Simulation summary

Si dangling bond with two Si and one O back bonds near the Si(001)/HfO2 interface, 0.6 Å into the Si from interface 2, the lower (001) face of Si against HfO2, total charge 0, reaction: among the atoms of Si• + HF, a step that breaks Hf-F and O-Hf and forms Si-F | HSE06 (remark: one path at one site in one model; a more direct path may be much lower; not checked against measurements) | energy of the transition state with respect to the neutral dangling bond plus free HF: 0.07 eV